Simulation summary

According to r2SCAN on HSE06 geometries, Ga on Mg's site next to a vacancy of Mg in MgO in Fm-3m (charge 0, spin 1/2, about Cs symmetry) (remark: HSE06, which gave the structure, may spread the hole too far) has an integrated spin density summed over all Ga sites of 0.00 electrons, an integrated spin density summed over all Mg sites of -0.02 electrons and an integrated spin density summed over all O sites of 1.02 electrons.
At the r2SCAN ΔSCF on r2SCAN+rVV10 geometries level, a Si atom (in Cl5Si2; bonded to 2 Cl and Si, and to O of the surface) of the adsorbed product of the step O-H* + Si2Cl6 → O-Si(SiCl3)Cl2* + HCl (SiCl3 = trichlorosilyl) on GaN(0001) with 0.75 ML OH and 0.25 ML H2O together capping every top Ga atom (coverage 0.95 per nm²) (remark: its lab check passed, but had no case like this; the slab has an unscreened polarization field; the surface is metastable, as it has a lower form; the slab's own field lowers the top's lines by roughly 0.2 eV against the substrate's; the product may have lower forms) shows a Si 2p3/2 binding energy (referenced to the vacuum level of the adsorbate-free surface, calibrated to one measured line) of 107.16 eV.
At the rev-vdW-DF2 level, the reaction Al(acac)(CH3)* → Al(acac)* + CH3* on Al/Cu-terminated θ-CuAl2(101) (acac: acetylacetonate) (remark: this method missed its lab check) shows an energy barrier for the surface reaction from the adsorbed initial state of 0.96 eV.
At the ωB97M-V with measured sublimation enthalpies level, the reaction Ni(Me-amd)2(g) + 2 N2H4(g) → Ni(s) + 8 HCN(g) + 9 H2(g) (Me-amd: N,N'-dimethylacetamidinate) (remark: this method missed its lab check) shows a reaction enthalpy at 298 K of 8.30 eV.
According to binary-encounter-Bethe (BEB) theory on G0W0 levels//ωB97X-D3(BJ), gaseous AgS (name: silver monosulfide) (remark: not checked against measurements) has a maximum of the total ionization cross section σ_ion(E) for electron collisions of 10.2 Å² and an electron energy at the ionization cross section maximum of 67 eV.
At the r²SCAN level, an fcc Cu bicrystal with Σ9 (221)[1-10] symmetric tilt grain boundaries (pulled along its normal at 0 K with the lateral lattice held, 80-site bicrystal 5.1 Å across at its narrowest with boundaries 12 Å apart, 450 eV cutoff, strain counted from the clean bicrystal's length) shows a most-stretched Cu–Cu bond length at 0% strain of 2.45 angstrom and a radius of the largest cavity at a strain of 0%, from its centre to the nearest nucleus of 1.9 angstrom.
According to r²SCAN, brittle cleavage parallel to the (0001) crystallographic plane of hexagonal TiSi2 (titanium disilicide) in P6222, #180 (C40 structure, cut between atomic planes 2.19 Å apart, with Ti and Si outermost on both sides) has a tensile stress across the cleavage plane when rigidly opened by 1.05 Å of 19.4 GPa, a tensile stress across the cleavage plane when rigidly opened by 1.4 Å of 11.0 GPa, a tensile stress across the cleavage plane when rigidly opened by 1.9 Å of 4.47 GPa, a tensile stress across the cleavage plane when rigidly opened by 2.6 Å of 1.53 GPa and a tensile stress across the cleavage plane when rigidly opened by 3.6 Å of 0.38 GPa.
According to r²SCAN, Al-doped ZnSe (F-43m, 6.25% of Zn sites substituted, 1.4×10²¹ cm⁻³) (periodic array of neutral dopants, at the undoped r2SCAN lattice, no spin-orbit coupling) (remark: the same calculation in HSE06 missed its lab check; the sampled k-points may miss some valleys) has an absorption-edge blueshift for the pristine host with as many added electrons and a uniform compensating background of 1.451 eV, an optical mass m_opt with the donors replaced by host atoms and jellium at the same free-electron count of 0.407 m_e and an unscreened plasma frequency of the undoped host with the same number of electrons in a jellium background of 2.16 eV.
According to RPBE//rev-vdW-DF2, the dissociation of adsorbed SiHI into adsorbed SiI and H on the Co/Si-terminated CoSi2(110) surface (remark: the top lies below the separated reactants or products) has an energy barrier for the surface reaction from the adsorbed initial state of -0.04 eV.
According to HSE06-D3(BJ)//r2SCAN+rVV10, the reaction Zn* + 2 Cl* + 2 HI(g) → Zn vacancy + ZnI2(g) + 2 HCl(g) at a top Zn atom (originally bonded to 4 Cl) on (100) surface of δ-ZnCl2 (1.82 nm² cell) (remark: r2SCAN+rVV10 missed its lab check on which materials etch) has a ΔE_overall per atom removed of 2.02 eV.
At the r²SCAN level, an In atom (bonded to 5 O at 2.04 to 2.28 Å) in amorphous In-Zn-O with In:Zn = 1:2 (defect-free, quenched sample 5) (remark: such values missed their lab check, which had only other elements; a learned potential made the glass; the sign means little, as η is near 1) shows a ¹¹⁵In NQCC (C_Q) of -284 MHz and a η (EFG) of 0.91.
At the ωB97M-V without VV10//ωB97X-D3(BJ) level, gaseous RuH(hfac)(CO)2 (name: dicarbonyl(hexafluoroacetylacetonato)hydridoruthenium) shows a dipole moment of 0.65 D.
At the r2SCAN + transition-state theory level, H interstitial in amorphous In-Ga-Zn-O (In:Ga:Zn = 3:1:1) (168-atom sample no. 5) (remark: a learned potential made the glass; not checked against measurements) shows a D(H⁺)/D(D⁺) at 100 °C of 2.3, a D(H⁺)/D(D⁺) at 200 °C of 1.9, a D(H⁺)/D(D⁺) at 300 °C of 1.7 and a D(H⁺)/D(D⁺) at 400 °C of 1.6.
According to DD-PBE0 on HSE06 geometries, a defect pair of the hydrogen interstitial and a boron vacancy defect in c-boron nitride (charge 0, spin 1, about C3v symmetry, nucleus: N with 4 B at 1.56 to 1.58 Å, 2.45 Å from the atom with the most spin, mean of 3 alike) has an a_iso(¹⁴N) of 2.65 MHz, a ¹⁴N anisotropic hyperfine constant b (A∥ = a + 2b) of 1.10 MHz, a ¹⁴N NQCC of 0.15 MHz and a Voronoi spin population of the atom of 0.033 electrons.
According to ωB97X-D3(BJ), gaseous CoCp(thf)⁺ (quartet, cation of: (cyclopentadienyl)(tetrahydrofuran)cobalt) has a zero-point energy of 5.570 eV.
At the r2SCAN+rVV10//rev-vdW-DF2 level, the reaction of adsorbed Al(CH3)3 with adsorbed CuCl to form adsorbed Al(CH3)3Cl and an adsorbed copper atom on Al/Cu-terminated η2-CuAl(001), with cell axes ordered b < c < a (remark: this method puts whole depositions too far uphill) shows a reaction energy for separately adsorbed reactants and products of 0.76 eV.